Computed values

Task: estimate the DFT-PBEsol result for NaBiS2 in R-3m.
Answer: formation energy -0.78 eV per atom

Task: estimate the DFT-PBEsol result for HfGe2TiO8 in I-4.
Answer: formation energy -2.49 eV per atom

Task: estimate the DFT-PBE result for rhombohedral N8 Si3 Zr3 in R3, #146 (remark: doubtful: it includes the strain energy of another functional's geometry).
Answer: formation energy -1.05 eV per atom

Q: What does PET-OMat-S (machine-learned potential) give for trigonal Al2 B1 In3 P3 Sb3 in P31m, #157?
A: The formation energy is -0.12 eV per atom.

Q: What does DFT-PBE give for rhombohedral Li2 Nb1 O6 Sb1 in R-3, #148?
A: The formation energy is -2.13 eV per atom.

Q: What does DFT (LDA) give for monoclinic ordered In0.5Ga0.5S0.25Se0.75 in Cm, #8 (remark: doubtful: it includes the strain energy of another functional's geometry)?
A: The formation energy is -0.56 eV per atom.

Task: estimate the revPBE result for cubic spinel zinc gallate (remark: doubtful: it includes the strain energy of another functional's geometry).
Answer: formation energy -1.60 eV per atom

Q: What does MACE-MPA-0 (machine-learned potential) give for MgCd2ZnS4 in Amm2?
A: The formation energy is -0.85 eV per atom.

Q: What does DFT-r2SCAN give for rhombohedral ordered Hf0.5Ti0.5CoSb in R3m, #160 (remark: doubtful: it includes the strain energy of another functional's geometry)?
A: The formation energy is -0.68 eV per atom.

Q: What does PET-OMat-S (machine-learned potential) give for cubic Ag1 Sn2 in Fm-3m, #225?
A: The formation energy is 0.03 eV per atom.

Task: estimate the PET-MAD-S 1.6 (machine-learned potential) result for a 2D slab of rhombohedral Bi2 Ge1 Te4 in R-3m, #166 (1 layer) (remark: doubtful: it includes the strain energy of another functional's geometry).
Answer: formation energy -0.20 eV per atom

Task: estimate the PET-OMAD-S (machine-learned potential) result for monoclinic ordered MgGe0.5Si0.5N2 in Pc, #7.
Answer: formation energy -1.00 eV per atom

Task: estimate the PET-MAD-S 1.6 (machine-learned potential) result for trigonal Mo1 N2 Ti1 in P-3m1, #164.
Answer: formation energy -1.15 eV per atom

Q: What does MACE-MPA-0 (machine-learned potential) give for monoclinic La1 O14 Sc1 Si4 Y2 in C2, #5?
A: The formation energy is -3.35 eV per atom.

Task: estimate the DFT-PBE result for rhombohedral Bi2 La1 Lu1 Pt2 in R3m, #160.
Answer: formation energy -1.01 eV per atom

Task: estimate the PET-OMAD-S (machine-learned potential) result for monoclinic ordered In0.4Ga0.4Al0.2P0.4As0.6 in Cm, #8.
Answer: formation energy -0.30 eV per atom

Task: estimate the DFT-PBEsol result for Ca4Ti2SiGeO12 in I4/mmm.
Answer: formation energy -2.94 eV per atom

Q: What does DFT (LDA) give for PdPt3 in Pm-3m?
A: The formation energy is -0.03 eV per atom.

Task: estimate the PET-MAD-S 1.6 (machine-learned potential) result for ThGe2 in I41/amd.
Answer: formation energy -0.55 eV per atom

Q: What does PET-MAD-S 1.6+D3(BJ) (machine-learned potential) give for trigonal As1 In3 P1 Sb1 in P3m1, #156?
A: The formation energy is -0.27 eV per atom.

Q: What does PET-OMat-S (machine-learned potential) give for monoclinic Hf1 N4 Si2 in Pm, #6?
A: The formation energy is -1.14 eV per atom.

Task: estimate the DFT-PBEsol result for vacancy-ordered double perovskite rubidium hexachlorostannate.
Answer: formation energy -1.55 eV per atom
In the lab, it shows a formation enthalpy of -1529 kJ/mol, or -1.761 eV/atom (single crystal, 298 K).

Q: What does DFT-PBEsol give for monoclinic As4 Hf1 Mo1 in Cm, #8?
A: The formation energy is -0.52 eV per atom.

Q: What does DFT-PBE give for Fe7Co5NiPt in Amm2?
A: The formation energy is -0.03 eV per atom.